Computed values

Zr on Mo's site in Mo2N [I41/amd] was studied in r2SCAN meta-GGA, where its Bader charge on Zr equals 1.61 e, its Zr magnetic moment equals 0 μB, its defect relaxation volume equals 4.8 Å3 and its closest Zr-N contact equals 2.16 Å. Within harmonic transition-state theory on optB88-vdW//rev-vdW-DF2, O<sub>3</sub>* dissociation to O<sub>2</sub>* + O* on CH<sub>2</sub>CHCHCH<sub>2</sub>/Ru(0001) with 2.0 CH<sub>2</sub>CHCHCH<sub>2</sub> species/nm² (slab cell with a surface area of 1.02 nm²) (remark: the same calculation in rev-vdW-DF2 missed its lab check on clean surfaces' barriers; an adsorbed state may be short-lived; no saddle, as the path falls straight to the products; may be too fast, as any rise to the separated fragments isn't counted; a reactant or product has no intact minimum; further bonds break past the saddle) is found to have a log10 k<sub>b</sub> (s⁻¹ per site, unit coverages) at 300 °C of -12.3. Within rev-vdW-DF2//r2SCAN+rVV10, the reaction O-Sn(NMe2)3* + O3 → O-Sn(NMe2)2(NMeCH2-OOOH)* (oxidant's insertion; following O-H* + Sn(NMe2)4 → O-Sn(NMe2)3* + HNMe2; the grafted Sn is bonded to one O and one OH of the surface) on hydroxylated rutile SnO2(110), with 4.7 terminal OH and 4.7 bridging OH per nm² (1.29 nm² cell) (remark: not checked against measurements; sensitive to the slab's thickness; the starting surface has a lower form) is found to have a reaction energy ΔE, separated reactants → product of -2.42 eV. InSb (F-43m) with Se on 6.25% of the Sb sites (9.0×10²⁰ cm⁻³) (periodic array of neutral dopants, at the undoped r2SCAN+rVV10 lattice, no spin-orbit coupling) was studied in TASK on r2SCAN geometries (remark: not checked against measurements; the sampled k-points may miss some valleys), where its E<sub>F</sub> − E<sub>C</sub> (undoped host with the same number of electrons in jellium) equals 1.116 eV. An ordered monolayer of the phosphonic acid C12H11O3P (R-PO(OH)2 → RPO3H* + ½ H2, R = biphenyl-4-yl) on (111) face of bare aluminum (molecules packed at 4.84 per nm², 2 to a cell) was studied in r2SCAN+rVV10 on rev-vdW-DF2 geometries (remark: not checked against measurements; a thicker slab binds a little more weakly), where its average reaction energy per adsorbate (uncoated surface and gas as reference, negative = favourable) equals -3.02 eV. A Cl atom (in Cl5W; bonded to W, and to Al of the surface; Cl-W 2.87 Å, Cl-surface Al 2.23 Å) of reacted WCl6 (split into Cl5OW (with O from the slab, on Al) and Cl (on Al)) on pristine (0001) facet of α-phase Al<sub>2</sub>O<sub>3</sub> (adsorbed at a surface density of 0.73 × 10¹⁴ per cm²) was studied in r2SCAN ΔSCF on r2SCAN+rVV10 geometries (remark: not checked against measurements; other products may be lower), where its Cl 2p3/2 XPS chemical shift referenced to the Cl atom bonded to W in the free WCl<sub>6</sub> molecule equals -1.84 eV, its initial-state term of ΔE<sub>B</sub>(Cl 2p3/2) relative to Cl attached to W in WCl<sub>6</sub> gas equals -1.71 eV and its core-hole screening part of the Cl 2p3/2 CLS relative to Cl bonded to W in an isolated WCl<sub>6</sub> molecule equals -0.13 eV. Co incorporated on the Cd sublattice (Co<sub>Cd</sub>) in cubic cadmium(II) telluride was studied in HSE06 hybrid DFT (remark: this method missed its lab check), where its only stable charge state q equals 0.00 e. An ordered monolayer of the phosphonic acid C7H9O3P (R-PO(OH)2 → RPO3H* + ½ H2, R = benzyl) on (110) face of bare molybdenum was studied in r2SCAN+rVV10 on rev-vdW-DF2 geometries (remark: this kind of calculation missed its lab check), where its SAM packing density with the lowest energy per adsorbate (3.58 vs 4.09 vs 4.77) equals 4.09 molecules/nm². Within LAK on r2SCAN geometries, an O atom (bonded to 2 Ga and 1 Zn; 3.03 Å from the defect) at interstitial H (charge -1; as H on metal; nearest metals Zn at 1.7 Å, Ga at 1.7 Å, Zn at 2.8 Å, Ga at 3.1 Å and Ga at 3.1 Å) in amorphous gallium zinc oxide with an atomic Ga:Zn ratio of 5:1 (remark: such values missed their lab check; a learned potential made the glass; usually not the lowest form at this charge; the sign means little, as η is near 1) is found to have a ¹⁷O quadrupolar coupling constant C_Q of -4.76 MHz. Within B3LYP-D4/C-PCM, the second intermediate in the aqueous cleavage of the Si-O bond of Si(OSi(OH)3)F2-OSi(OH)3 (a cluster model of SiO2) by water (helped by H3PO4) (3 further explicit waters, etchant at 1 mol/L, associative path; at this point: adduct) is found to have a r(Si–O_leaving) of 1.791 Å. Within HSE06 on r2SCAN geometries, a Ga atom (bonded to 5 O; 3.91 Å from the defect) at interstitial H (charge +1; as a hydroxyl; nearest metals Ga at 2.3 Å, In at 2.6 Å, Ga at 2.7 Å, In at 2.9 Å and In at 2.9 Å) in amorphous indium gallium oxide with an atomic In:Ga ratio of 1:5 (remark: such values missed their lab check; a learned potential made the glass) is found to have a ⁷¹Ga quadrupolar coupling constant C_Q of 13.2 MHz. Cr incorporated on the Ge sublattice (Cr<sub>Ge</sub>) in rutile germanium(IV) oxide (charge 0, spin 1, about D2h symmetry, nucleus: Cr with 6 O at 1.89 to 1.90 Å, part of the defect and with the most spin) was studied in r2SCAN on HSE06 geometries (remark: not checked against measurements), where its C<sub>Q</sub>(⁵³Cr) equals 36.3 MHz. Within HSE06 hybrid DFT, interstitial O near the interface of HfO2 on Si(001) (7.8 Å into the Si from interface 2, the lower (001) face of Si against HfO2, bonded to 2 Si at charge 0) (remark: one site in one model) is found to have a M<sub>tot</sub> (spin) for charge state 0 of 0.00 μB, a nearest-neighbour distance of the O atom (O–Si), q = 0 of 1.612 Å and an IAO charge of the O atom, charge state 0 of -0.92 e. Within harmonic transition-state theory on optB88-vdW//rev-vdW-DF2, the elementary reaction Si<sub>3</sub>H<sub>8</sub>* → SiH<sub>3</sub>SiHSiH<sub>3</sub>* + H* on Si-terminated WSi<sub>2</sub>(112) (tetragonal phase) at a preadsorbed Si coverage of 9.6 nm⁻² (slab cell with a surface area of 1.24 nm²) (remark: the same calculation in rev-vdW-DF2 missed its lab check on clean surfaces' barriers; the surface itself rearranges) is found to have a log10 k<sub>b</sub> (s⁻¹ per site, unit coverages) at 300 °C of 3.8. An In atom (neighbours O at 2.09, 2.12, 2.13, 2.16 and 2.34 Å; nearest metal Ga at 3.06 Å; 4.86 Å from the defect) at an O vacancy holding one H (charge 0; as H on metal; the missing O was bonded to 1 In, 1 Ga and 1 Zn; nearest metals Zn at 1.7 Å, Ga at 2.0 Å, In at 2.6 Å, Ga at 3.1 Å and Ga at 3.3 Å) in amorphous phase of In-Ga-Zn-O with 1:2:1 cation stoichiometry was studied in LAK on r2SCAN geometries (remark: not checked against measurements; a learned potential made the glass; it may ionize in a larger cell; the isotropic part lacks core polarization; this form is never the stable one in HSE06), where its ¹¹⁵In isotropic hyperfine coupling constant equals 218 MHz, its smallest-magnitude eigenvalue of the In-115 hyperfine matrix equals 217 MHz, its ¹¹⁵In hyperfine coupling tensor principal component (intermediate in magnitude) equals 217 MHz and its strongest principal hyperfine coupling to the indium-115 nucleus equals 221 MHz. Hf(NH)I<sub>4</sub>(a) → HfI<sub>4</sub>(a) + NH(a), HfN(100), Hf/N termination was studied in harmonic transition-state theory on optB88-vdW//rev-vdW-DF2 (remark: the same calculation in rev-vdW-DF2 missed its lab check on barriers; the saddle has no imaginary mode on a rigid slab), where its log10 of the rate constant of the forward reaction in s⁻¹ at 200 °C equals -8.6, its log10 of the rate constant of the forward reaction in s⁻¹ at 300 °C equals -4.9, its log10 of the rate constant of the forward reaction in s⁻¹ at 400 °C equals -2.4 and its log10 k<sub>b</sub> (s⁻¹ per site, unit coverages) at 300 °C equals 1.7.